Simulation summary

4H-SiC, complex of silicon-site boron and carbon-site chlorine, 4H polytype, charge +1, spin 1/2, on the hexagonal site of C and the quasi-cubic site of Si, about C1 symmetry, nucleus: Si with 4 C at 1.89 to 1.90 Å and 1 Si at 2.64 Å, 2.64 Å from the atom with the most spin; HSE (remark: the isotropic part lacks core polarization); ²⁹Si isotropic hyperfine coupling constant: -23.5 MHz; b(²⁹Si) (A∥ = a + 2b): -1.28 MHz
Si, complex of substitutional selenium and the hydrogen interstitial, charge 0, spin 1/2, about C3v symmetry, nucleus: Si with 3 Si at 2.34 to 2.35 Å and 1 Se at 2.45 Å, with the most spin, mean of 3 alike; HSE (remark: the cell is far too small for this state; the isotropic part lacks core polarization); ²⁹Si isotropic hyperfine coupling constant: -22.8 MHz; b(²⁹Si) (A∥ = a + 2b): -8.07 MHz